Simulation summary

Task: estimate the r2SCAN result for the (110) surface of Sc4RuAg3 (space group P4/mmm) (9.2 Å film).
Answer: surface energy σ 1.4 J/m^2

Q: What does vdW-DF2 give for Cd substituting for Al (13-fold site) in Mn3Al9Si (space group P63/mmc) (1 in 18) (remark: doubtful: the moment doesn't fit the electron count, so bands are partly filled on this k-mesh)?
A: The net μ_spin per cell is 5.412 Bohr magnetons and the largest on-site spin moment is 1.275 Bohr magnetons.

Q: What does PET-OMat-S (machine-learned potential) give for Na substituting for Ni in L12 Ni3Fe (space group Pm-3m) (1 in 24)?
A: The ΔE_sub is 2.7 eV.

Task: estimate the LDA result for the (110) surface of Ca2Hf3O8 (space group C2/m) (5.5 Å film).
Answer: conduction band minimum below the vacuum level 2.5 eV

Q: What does TM give for a palladium-for-platinum substitution (Pd_{Pt}) (4-fold site) in La₂IrPt₃Si₄ (space group #115) (1 in 12)?
A: The N(E) within ~0.4 eV of EF is 0.494 states/eV per atom.

Q: What does SCAN+rVV10 give for an arsenic-for-selenium substitution (As_{Se}) (next to 5 Ba and 1 Ca) in Ba₃CaSe₄ (space group #65) (1 in 16) (remark: doubtful: differences from other cells or methods may come from unequal k-meshes, smearings or other settings)?
A: The largest on-site spin moment is 0.341 Bohr magnetons.

Q: What does r2SCAN+D3(BJ) give for a neutral As vacancy (site 1 of 3) in TeAs2 (space group P-3m1) (63-atom cell)?
A: The average outward displacement of the defect's nearest neighbors is 0.242 angstrom and the maximum displacement of a host atom from its unrelaxed position is 0.243 angstrom.

Task: estimate the optB88-vdW result for Ba₃Sc₂BiO₉ (space group #164).
Answer: N(E) within ~0.4 eV of EF 0.580 states/eV per atom

Q: What does HSE06+D3(BJ) give for a 2D form of TiCl₂ (space group #160) (1 layer)?
A: The calculated direct band gap is 1.539 eV and the harmonic mean of the directional hole effective masses is 0.447 m_0.

Task: estimate the r2SCAN+rVV10 result for a 2D form of W₂N₃ (space group #194) (2 layers).
Answer: N(E) within ~0.2 eV of EF 0.358 states/eV per atom

Q: What does r2SCAN give for a calcium-for-scandium substitution (Ca_{Sc}) in CrB-type ScSi (1 in 14)?
A: The N(E) within ~0.4 eV of EF is 0.487 states/eV per atom.

Q: What does rigid-ion Morse (force field) give for Sr₂GeO₄ (space group #70)?
A: The V/N is 17 Å3/atom.

Task: estimate the PBEsol+D3(BJ) result for the (100) surface of K₂MgGeSe₄ (space group #121) (11.9 Å film).
Answer: calculated direct band gap 2.131 eV

Task: estimate the HSE06 result for Ba₂LaNbO₆ (space group #12).
Answer: calculated E_gap 4.6 eV

Task: estimate the LDA result for a 2D form of brucite-type H₂CoO₂ (1 layer).
Answer: work function 2.0 eV

Task: estimate the PET-OMat-S (machine-learned potential) result for Sc₄RhCo₂Zn (space group #166).
Answer: arithmetic mean of the Voigt and Reuss shear moduli 46.38 GPa, E_VRH 121.2 GPa, elastic stiffness constant C11 164.5 GPa, elastic stiffness constant C12 77.40 GPa, elastic stiffness constant C13 71.76 GPa and elastic stiffness constant C33 169.5 GPa

Task: estimate the HSE06 result for an aluminum-for-platinum substitution (Al_{Pt}) (next to 3 Pt and 3 Te) in mitrofanovite Pt₃Te₄ (space group #166) (1 in 12).
Answer: ΔE_sub 0.6 eV

Q: What does PBEsol+SOC give for a carbon-for-nitrogen substitution (C_{N}) (site 1 of 4) in Ba₂TaN₃ (space group #15) (1 in 12)?
A: The net μ_spin per cell is 1.004 Bohr magnetons, the largest on-site spin moment is 0.223 Bohr magnetons and the largest single-atom μ_orb (magnitude) is 0.002 Bohr magnetons.

Task: estimate the HSE06 result for an iron-for-cobalt substitution (Fe_{Co}) in HCoOCl (space group #186) (25% Fe) (remark: doubtful: the run may have ended in a false, metastable or unconverged electronic or spin state).
Answer: calculated widest DOS gap near the Fermi level EF 2.213 eV and calculated ε(lowest unoccupied) − ε(highest occupied) 0.000 eV

Task: estimate the rVV10 result for a neutral oxygen vacancy defect (Vac_{O}) in MnPd₂O₆ (space group #162) (27-atom cell, from the pure elements).
Answer: formation energy E_f 2.0 eV

Task: estimate the PET-OMAD-S (machine-learned potential) result for a neutral germanium-on-tin antisite defect (Ge_{Sn}) (next to 1 Ge and 3 Sn) in Sn₃GeSi₂ (space group #8) (36-atom cell, from the pure elements).
Answer: formation energy E_f 0.0 eV

Q: What does PBEsol give for a neutral palladium-on-yttrium antisite defect (Pd_{Y}) in YScPd₂ (space group #225) (32-atom cell)?
A: The N(E) within ~0.4 eV of EF is 0.636 states/eV per atom.

Q: What does SevenNet-0 (machine-learned potential) give for the (001) surface of YGeBi (space group #63) (10.4 Å film)?
A: The surface energy σ is 0.4 J/m^2.

Q: What does BEEF-vdW give for Mo₄S₆TeSe (space group #1)?
A: The average electron effective mass is 0.69 m_0.

Task: estimate the HSE12s+SOC result for the (101) surface of YNi2Cu4 (space group I4/mmm) (7.6 Å film).
Answer: N(E) within ~0.2 eV of EF 0.401 states/eV per atom

Q: What does r2SCAN give for a neutral nitrogen vacancy defect (Vac_{N}) (site 1 of 8) in ScGa₅Al₂N₈ (space group #8) (32-atom cell)?
A: The average outward displacement of the defect's nearest neighbors is -0.051 angstrom and the maximum displacement of a host atom from its unrelaxed position is 0.118 angstrom.

Task: estimate the rMS-RPBEl result for a sheet of Mg2SeI2 (space group R-3m) (2 layers).
Answer: average electron effective mass 0.31 m_0

Task: estimate the PBEsol result for a neutral B vacancy (site 1 of 4) in B2NP (space group R3m) (32-atom cell).
Answer: N(E) within ~0.4 eV of EF 0.115 states/eV per atom

Task: estimate the r2SCAN result for the (110) surface of CuPtSb (space group #216) (8.6 Å film).
Answer: mean nearest-neighbour distance 2.565 angstrom, film thickness t from the outermost nuclear positions 6.939 angstrom and shortest interatomic distance 2.523 angstrom

Task: estimate the HISS result for the (110) surface of CsKAgSb (space group #40) (5.1 Å film).
Answer: calculated direct band gap 0.674 eV

Q: What does PBEsol give for a neutral nickel vacancy defect (Vac_{Ni}) (3-fold site) in HfTi₂Ni₂Si₃ (space group #6) (32-atom cell, from the pure elements)?
A: The formation energy E_f is 1.2 eV.

Q: What does PBEsol give for Ti2TaGe (space group P4/mmm) (remark: without LO-TO splitting)?
A: The highest optical phonon frequency at Γ is 257 cm-1.